Computed values

Compound; Functional; Remark; Result
β-In0.5Ga1.5O3/β-Al0.5In0.25Ga1.25O3 on β-In0.25Ga1.75O3(−201); a dielectric-dependent hybrid+SOC; this method failed a lab check: barrier for holes; valence band offset ΔE_v (positive if lower in the second layer) 0.0761 eV
Ge/MgSe on In0.3125Ga0.6875As(110); HSE06+SOC; -; "valence band offset ΔE_v (positive if lower in the second layer) 2.55 eV; calculated E_g(first layer) 0.218 eV; calculated E_g(second layer) 3.50 eV"